(14-50)-oriented Li3CuF6 surface in R-3, No. 148 by r2SCAN+U+rVV10 → γ_surf 0.6 J m⁻²
Nb2Se in C2/m, (001) surface by PBEsol → γ_surf 0.8 J m⁻²